Calculated properties

When a surface Ru atom (bonded to 9 Ru, and to N of the adsorbate; 1.2 Å below the adsorbate-free surface's top heavy atom) beside intact adsorbed NH on Ru(0001) surface with a 1/4 ML p(2×2) oxygen adlayer in hcp hollow sites (surface coverage 0.99 nm⁻²) is calculated with r²SCAN on r²SCAN+rVV10 geometries, the ground-state q$_{Bader}$(Ru) is 0.20 e and the Bader charge of Ru with the core hole (hole charge included) is -0.11 e.